Computed values

DFT-r2SCAN predicts that a neutral titanium-site vacancy (V_Ti) (next to 4 Rh and 10 Ti) in Ti₂Rh (Cmcm) (36-atom supercell, Ti-rich conditions) has a formation energy E_f of 2.21 eV.
v2-sregTM gives a (11-20) film of Pt2PdTe6 (about 10 Å thick ({10-10} on the underlying hexagonal axes), with Se for the outermost Te) an electron work function of 5.37 eV.
DFT-PBEsol predicts that MgY₂Au (P4/mmm) has an elastic Debye temperature θ_D of 232.9 K.
HISS+SOC gives a (010)-oriented surface of RuSeTe (P2₁/c) (12.3-Å-thick slab) an electron affinity χ of 4.27 eV.
DFT-HSE06 predicts that a neutral S vacancy (site 2 of 3) in a sheet of V2Sn2S3Se5 (36-atom cell) has a calculated largest energy gap near the Fermi level of 0.873 eV, a total spin magnetic moment of the cell of 8 μ_B and a maximum spin magnetic moment on a single atom of 1.706 μ_B.
DFT-PBEsol predicts that a (110)-oriented surface of Ti₅Co₄Al (P4/mmm) (6.1-Å-thick slab) has a magnetization M of 0.00 μ_B/atom.
DFT-PBEsol predicts that a (100)-oriented surface of Fe₄ZnGa (C2/m) (3.5-Å-thick slab) has an electron work function of 3.87 eV.
r2SCAN+rVV10 gives LiScNiSi (F-43m) a calculated largest energy gap near the Fermi level of 0.820 eV and a calculated occupied-unoccupied gap of 0.820 eV.
DFT-HSE06 gives substitutional arsenic on the carbon site (As_C) (site 6 of 6) in GeSi₃C₃Sn (P1) (1 out of 12) an average DOS within approximately ±0.4 eV of the Fermi level of 0.105 states/eV per atom.
DFT-r2SCAN gives SrLaCuTe₃ (P-1) a cell parameter a of 4.438 Å, a lattice constant b of 9.456 Å and a length of lattice vector c of 9.786 Å.
DFT-HSE06 predicts that Sb substituting for Bi in UBi2O6 (P-3m1) (1 in 8) (remark: doubtful: it includes the strain energy of another functional's geometry) has a ΔE_sub of 0.31 eV.
DFT-r2SCAN gives Ba2LaTaO6 (C2/m) a ΔE_f of -3.43 eV/atom.
r2SCAN+D3(BJ) predicts that Ni2Nb4S8TeSe3 (P1) has a ΔE_f of -0.93 eV/atom.
DFT-r2SCAN gives a neutral silicon-site vacancy (V_Si) (site 2 of 5) in Sn₃Si₅ (Pm) (simulation box of 32 atoms) a calculated occupied-unoccupied gap of 0.000 eV.
DFT-PBEsol predicts that a neutral sulfur antisite on the tin site (S_Sn) in HfSnS₂Se₂ (C2) (simulation box of 24 atoms) has an average DOS within approximately ±0.4 eV of the Fermi level of 0.168 states/eV per atom.
r2SCAN+SOC predicts that K substituting for Sr in BaSrAl4 (F-43m) (1 in 4) has an average DOS within approximately ±0.4 eV of the Fermi level of 0.486 states/eV per atom.